Simulation summary

GeCl₄ adsorption complex on clean Ru(0001), coverage 0.99 per nm², reacted: split into GeCl (on Ru) and 3 × Cl (on Ru), 3 Ge-Cl bonds opened by r2SCAN+rVV10 -> shortest bond from adsorbate Cl to surface Ru 2.44 Å, shortest bond from adsorbate Ge to surface Ru 2.43 Å
W(110) (clean surface), bis(ethylbenzene)molybdenum adsorbed on a full inhibitor layer of bis(dimethylamino)dimethylsilane (bound by SiMe2(NMe2)2 → SiC4H12N* + C2H6N*; 1.3 per nm²), less one molecule per cell,, 1.48 nm² surface unit cell by r2SCAN+rVV10 (remark: crowded by its periodic images) -> shortest distance from the molecule's C to the surface's W 2.22 Å, shortest distance from the molecule's Mo to the surface's W 2.44 Å, height of the precursor's Mo above the undisturbed layer's top heavy atom -1.6 Å, net Bader charge of the adsorbed molecule -1.05 e
non-crystalline InGaZnO₄, Ga atom (bonded to 5 O; 2.89 Å from the defect) at interstitial H (charge +1; as a hydroxyl; nearest metals Ga at 2.4 Å, Zn at 2.4 Å, Zn at 2.5 Å, Zn at 2.8 Å and Ga at 2.9 Å) by LAK on r2SCAN geometries (remark: such values missed their lab check; a learned potential made the glass) -> quadrupole coupling C_Q of ⁷¹Ga 12.3 MHz
one Mo atom on free-standing pristine monolayer 1H-MoS₂, at 6% biaxial tension by rev-vdW-DF2 on r2SCAN+rVV10 geometries (remark: not checked against measurements; may not be converged; a trap on the path costs more to leave; assumes that the spin changes freely; this method shows no barrier at that structure) -> barrier to pass through the sheet from where it lands -0.26 eV
a-InGaZnO (In:Ga:Zn = 1:4:1), O atom (bonded to 1 In, 1 Ga and 2 Zn at 1.85 to 2.28 Å), defect-free, melt-quenched sample 1 by LAK on r2SCAN geometries (remark: such values missed their lab check; a learned potential made the glass) -> quadrupole coupling C_Q of ¹⁷O -3.00 MHz
monoclinic HfO2 in P21/c, interstitial H next to interstitial N, in its lowest form at each charge by HSE06 (remark: not checked against measurements) -> relaxation volume (charge 0) 2.7 Å³, slope of the formation energy with tensile biaxial strain in the (001) plane (charge 0) -87 meV/%, slope of the formation energy with tensile strain under uniaxial stress along [100] (charge 0) 28 meV/%
the reaction ScCp2Cl* + AlH2* → ScCp2* + AlH2Cl* on Al/Sc-terminated Al3Sc(111) by rev-vdW-DF2 -> Sc-Cl distance in the transition state (breaking bond) 4.06 Å, Cl-Al distance in the transition state (forming bond) 2.55 Å, magnitude of the transition state's imaginary frequency (rigid slab) 81 cm-1, net Bader charge on the adsorbate in the transition state -0.53 e, zero-point correction to the forward barrier -0.03 eV
HN(CH₃)₂(ads) on RhAl(110) with Al/Rh termination by optB88-vdW//rev-vdW-DF2 (remark: the same calculation in rev-vdW-DF2 missed its lab check on binding energies) -> harmonic free energy of adsorption at 10 Pa (200 °C) 0.11 eV, harmonic free energy of adsorption at 10 Pa (300 °C) 0.36 eV, harmonic free energy of adsorption at 10 Pa (400 °C) 0.61 eV
O vacancy with 2 added H atoms near the monoclinic HfO₂(001)/amorphous SiO₂ interface, 0.5 Å inside the m-HfO₂ layer, measured from interface 2 by HSE06 (remark: one site in one model; includes a wider rearrangement of the stack; a nearby site is lower; a lower state of another sort isn't counted; not checked against measurements) -> binding energy (positive if bound) relative to 2 separate atoms of interstitial H 3.2 Å into the amorphous SiO2 (Fermi level at mid-gap of monoclinic HfO2) -0.33 eV
4H-SiC(112̄0), otherwise H-terminated, reaction Br* + H* → HBr(g) (recombinative desorption) at two bonded surface atoms (Si-Br and C-H), surface cell area 1.07 nm² by transition-state theory on RPBE//r2SCAN+rVV10 (remark: r2SCAN+rVV10 missed its lab check on barriers; the products lie above the transition state; the saddle may be that of another motion) -> log10 of the rate constant of crossing the barrier in s⁻¹ (1100 °C) 3.0, log10 of the rate constant of crossing the barrier in s⁻¹ (1350 °C) 4.8, log10 of the rate constant of crossing the barrier in s⁻¹ (1600 °C) 6.2
gaseous Ir(Me-amd)2, name: bis(N,N'-dimethylacetamidinato)iridium by ωB97X-D3(BJ) -> Hirshfeld charge on the Ir atom 0.11 e, Hirshfeld charge on each N,N'-dimethylacetamidinato ligand -0.06 e, Hirshfeld spin population on the Ir atom 0.81, Hirshfeld spin population on each N,N'-dimethylacetamidinato ligand 0.09
all-amorphous Al₂O₃-on-InGaZn₄O₇ stack, O vacancy with 2 N in place of 2 O beside it (charge 0; 1.3 Å into the amorphous Al2O3 from the interface; nearest its centre are Al at 1.3 Å, N at 1.3 Å and N at 1.8 Å) in a stack by PBEsol on HSE06 geometries (remark: atoms' shifts narrowly missed their lab check; one small model of the interface; includes a wider rearrangement of the stack; atoms move off their sites) -> initial-state Zn 2p binding-energy shift caused by the defect (one atom 3.3 Å from the defect's centre) 0.58 eV, initial-state Al 2p binding-energy shift caused by the defect (one atom 3.6 Å from the defect's centre) -0.59 eV, initial-state O 1s binding-energy shift caused by the defect (one atom 3.6 Å from the defect's centre) -0.79 eV, initial-state O 1s binding-energy shift caused by the defect (one atom 4.2 Å from the defect's centre) -0.51 eV, initial-state Al 2p binding-energy shift caused by the defect (one atom 4.3 Å from the defect's centre) -0.53 eV, initial-state O 1s binding-energy shift caused by the defect (one atom 4.5 Å from the defect's centre) -0.84 eV
CF₃COOH on unpassivated CoSi₂(111), Si-Co-Si trilayer-terminated, molecular adsorption, coverage 0.91 nm⁻² by rev-vdW-DF2 (remark: distant slab atoms move, so it may depend on the cell's size; at best metastable, as a reacted form is lower in r2SCAN+rVV10) -> shortest bond from adsorbate O to surface Si 1.75 Å
product complex of the gas-phase ligand exchange MoO2(acac)2 + AlH3 → MoH(O)2(acac) + AlH2(acac), singlet; acac: acetylacetonate by r2SCAN-D4//ωB97X-D3(BJ) (ωB97X-V for some structures) (remark: not checked against measurements) -> enthalpy at 298 K relative to the separated reactants -214.1 kJ/mol
ZrO₂ (polar orthorhombic, No. 29) doped with Al and Ta on 6.25% and 6.25% of the cation sites respectively, (001) film, -2% biaxial strain, one Zr₂₈Al₂Ta₂O₆₄ SQS by r2SCAN (remark: not checked against measurements) -> mean static permittivity (at fixed strain) 25.0, static permittivity normal to the film (at fixed strain) 28.8, mean optical permittivity 5.00, static permittivity along the long axis a (at fixed strain) 20.7, static permittivity along b (at fixed strain) 25.5, static permittivity along the polar axis c (at fixed strain) 28.8
reaction Ni(iPr-amd)2(g) → Ni(s) + 2 CH3CH(CH3)NC(CH3)NC(CH3)CH3(g) + H2(g), iPr-amd: N,N'-diisopropylacetamidinate by RPBE//rev-vdW-DF2 (remark: this method missed its lab check, putting depositions too far uphill) -> electronic reaction energy 0.09 eV, reaction free energy with each gas at 1 bar (200 °C) -1.93 eV, reaction free energy with each gas at 1 bar (300 °C) -2.29 eV, reaction free energy with each gas at 1 bar (400 °C) -2.64 eV
the aqueous cleavage of the Ge-O bond of Ge(OH)2F-OSiH3 (a cluster model of SiGe's oxide) by water, 3 further explicit waters, in pure water, associative path by ωB97M-V/SMD//B3LYP-D4 (remark: this method missed its lab check; in ωB97M-V/SMD it lies below a neighboring minimum, so is no barrier from that side) -> Gibbs energy of the second transition state relative to the separated reactants (H transfer, 25 °C) 6.0 kJ/mol, Gibbs energy of the third transition state relative to the separated reactants (H transfer, 25 °C) 15.6 kJ/mol
shorted thin-film capacitor of wurtzite-structured Al₀.₆₇Sc₀.₃₃N(0001) with N-terminated NbN(111) as top and bottom electrodes, NbN in the rock-salt structure constrained to the film's in-plane cell, ordered alloy 8 cationic layers thick with minority cations along zigzag chains, one domain, sharp interfaces, polarization directed away from the electrode next to the first layer by r2SCAN+rVV10 (remark: not checked against measurements; the electrode is strained by up to 5.0%; an electrode reconstructed) -> mean cation Bader charge in cation plane 1 2.23 e, mean cation Bader charge in cation plane 2 2.23 e, mean cation Bader charge in cation plane 3 2.23 e, mean cation Bader charge in cation plane 4 2.23 e, mean cation Bader charge in cation plane 5 2.23 e, mean cation Bader charge in cation plane 6 2.23 e
carbon (C) in Fd3̄m, under uniaxial compression along [110], all other stress components relaxed by r2SCAN -> stiffness of the softest long-wavelength acoustic wave (at 22% compressive strain) 228.9 GPa
shorted FeCAP made of (001)-oriented Pca21 Hf₀.₅Zr₀.₅O₂ and W(110) electrodes, 8 cation planes thick, ordered alloy, bcc W strained to fit the film, abrupt single-domain model, polarization counted from cubic fluorite, with Nb in place of all the outermost cations and 1/2 O added for each outermost cation at its top interface by LDA on r2SCAN+rVV10 geometries (remark: not checked against measurements) -> difference between the polarities in the two interfaces' mean electron barrier (polarized up minus down) -0.25 eV, energy difference between the polarities (polarized up minus down) -0.64 J/m²
reaction of HF with InCl₂(PH₂)(H₂O) in water to give PH₃ and InFCl₂(H₂O), non-ionized species at 1 mol·L⁻¹ in pure water, solvent not modeled explicitly by PBE0-D3(BJ)/SMD//B3LYP-D4 (remark: checked against only a few measurements; the continuum hydrates HF too weakly) -> Gibbs energy of reaction at 25 °C 8.3 kJ/mol
a-InGaZnO (In:Ga:Zn = 4:1:1), Zn atom (bonded to 5 O; to 6 O without the defect; 3.80 Å from the defect) at an O vacancy (charge 0; the missing O was bonded to 4 In; nearest metals In at 1.7 Å, In at 1.9 Å, In at 2.4 Å, In at 2.7 Å and In at 3.5 Å) by r2SCAN (remark: such values missed their lab check; a learned potential made the glass) -> quadrupole coupling C_Q of ⁶⁷Zn 14.1 MHz, field-gradient asymmetry η 0.48
low quartz (silicon dioxide), C–H complex (C_{Si}–Hᵢ), charge 0, spin 1/2, about C1 symmetry, nucleus: Si with 4 O at 1.60 to 1.65 Å, 2.67 Å from the atom with the most spin by HSE06 (remark: this charge is never the stable one; the isotropic part lacks core polarization) -> principal ²⁹Si hyperfine value (smallest in size) -13.1 MHz, principal ²⁹Si hyperfine value (middle in size) -13.3 MHz, principal ²⁹Si hyperfine value (largest in size) -18.9 MHz
amorphous oxide of Ga and Zn in the atomic ratio 5:1, Ga atom (bonded to 5 O; 3.78 Å from the defect) at interstitial H (charge -1; as H on metal; nearest metals Ga at 1.5 Å, Ga at 1.8 Å, Ga at 3.0 Å, Ga at 3.1 Å and Ga at 3.2 Å) by r2SCAN (remark: such values missed their lab check; a learned potential made the glass; usually not the lowest form at this charge) -> quadrupole coupling C_Q of ⁷¹Ga 8.5 MHz, field-gradient asymmetry η 0.85